Simulation summary

[optB88-vdW] CaLu₃Se₄ (Cmmm): energy of formation = -1.75 eV/atom
[rev-vdW-DF2] W₂Mo₂S₂Te₅Se (Cm), +3% biaxial strain in the (001) plane (remark: doubtful): mean electron mass = 0.60 m_e